First-principles data

1. Ga3Sc2AlPN5 in No. 143: GGA-PBEsol formation energy -1.05 eV per atom
2. InGaAl2O6 in No. 146, neutral In-on-Ga antisite defect (InGa), 40-atom cell, from the pure elements: SevenNet-0 (machine-learned potential) formation energy 1.12 eV
3. LaMnSi2 (001) in No. 63, 4.0 Å film: r2SCAN+rVV10 magnetic moment 0.96 μB per atom
4. rock-salt HfN (001) in No. 225, 6.8 Å film: GGA-PBE work function 2.24 eV; vs measured: HfN (Fm-3m): work function = 3.7 eV
5. awaruite (Ni3Fe), (111) facet, 6.1 Å film: GGA-PBE surface energy 2.00 J/m²
6. TaWN2 (11-20) in No. 156, 6.1 Å film: GGA-PBE mean distance to the nearest neighbour 1.978 Å, distance between the film's outermost nuclei 5.007 Å, shortest distance between two atoms 1.941 Å
7. IrCo2Al (010) in No. 71, 4.1 Å film: GGA-PBEsol magnetic moment 0.80 μB per atom
8. Zr3NbC4 in No. 166, neutral Nb-on-Zr antisite defect (NbZr) (site 2 of 2), 32-atom cell: GGA-PBEsol mean outward shift of the defect site's first shell of neighbours -0.051 Å, largest shift of a host atom 0.051 Å
9. LaScBiAlO6 in R3, Sn substituting for Al, 1 in 4: GGA-PBE lattice constant a 5.843 Å, lattice constant c 14.01 Å, mean distance from the doped site to its 6 nearest neighbours 2.082 Å, change in volume per atom 3.114 %
10. InGaMgO4 (11-20) in No. 160, 8.4 Å film: GGA-PBEsol ionization energy 6.03 eV
11. wurtzite CdS (11-20), 8.3 Å film: r²SCAN electron affinity 4.04 eV; vs measured: CdS (P63mc): electron affinity = 4.5 eV (n-type)
12. LuNiZnIn in F-43m: GGA-PBEsol lattice constant a 6.462 Å
13. Hf2TiC3 (001) in No. 71, 4.8 Å film: GGA-PBEsol surface energy 3.94 J/m²
14. InAlAsSb (11-20) in No. 160, 8.7 Å film: PBE+D3 (remark: doubtful: it includes the strain energy of another functional's geometry) surface energy 0.68 J/m²
15. Al5PAs4 (11-20) in No. 160, 8.0 Å film: GGA-PBEsol electron affinity 4.38 eV
16. Heusler LiAg2Sn in Fm-3m, (110) surface, 9.3 Å film: GGA-PBEsol surface energy 0.73 J/m²
17. Ta5NbC6 (010) in No. 12, 4.8 Å film: GGA-PBE density of states within about 0.2 eV of the Fermi level 0.668 states/eV per atom
18. GaInAsBi in R3m, (11-20) surface, 6.7 Å film: WC calculated band gap 0.22 eV
19. InAl2P2As in No. 44: GGA-PBEsol formation energy -0.42 eV per atom
20. hcp Ru (0001), 12.9 Å film: RPBE density of states within about 0.2 eV of the Fermi level 1.073 states/eV per atom
21. Sb2S3 in No. 166, ultrathin sheet, 1 layer: HSEsol ionization energy 6.22 eV
22. NiZnSe2 in No. 166: MACE-MPA-0 (machine-learned potential) formation energy -0.25 eV per atom
23. Hf4Zr6AlVN12 in No. 5: AM05 (remark: doubtful: it includes the strain energy of another functional's geometry) energy of mixing from Hf2Zr3VN6 and Hf2Zr3AlN6 in the C2 structure 4.398 meV/atom
24. Y2Sc3N5 in Immm, C substituting for N (next to 4 Sc and 2 Y), 20% C: r²SCAN lattice constant a 3.304 Å, lattice constant b 4.727 Å, lattice constant c 16.73 Å, mean distance from the doped site to its 6 nearest neighbours 2.379 Å, change in volume per atom 2.394 %
25. LuOF (0001) in No. 166, 18.6 Å film: GGA-PBEsol ionization energy 6.53 eV
26. CoPdPt2Ge2Si2 in No. 107: GGA-PBEsol density of states within about 0.4 eV of the Fermi level 0.236 states/eV per atom, energy of mixing from PdPtGeSi and CoPtGeSi in the P4mm structure -16.35 meV/atom
27. OsNi3B4 in No. 6: PET-OMat-S (machine-learned potential) volume 8.6 Å³ per atom
28. RuCoSi2Sb2 (11-20) in No. 160, 4.2 Å film: GGA-PBEsol surface energy 0.80 J/m²
29. A15 Nb3Ge, substitutional Bi impurity at the Ge site (BiGe), 12.5% Bi: RPBE (remark: doubtful) density of states within about 0.4 eV of the Fermi level 0.969 states/eV per atom
30. orthorhombic NiGe (001) in No. 62, 5.8 Å film: GGA-PBEsol work function 4.33 eV
31. Ta2W2Ge3Si5 in No. 6: GGA-PBEsol density of states within about 0.4 eV of the Fermi level 0.255 states/eV per atom
32. MnP-type PdSi in Pnma, (100) surface, 11.2 Å film: GGA-PBE surface energy 1.50 J/m²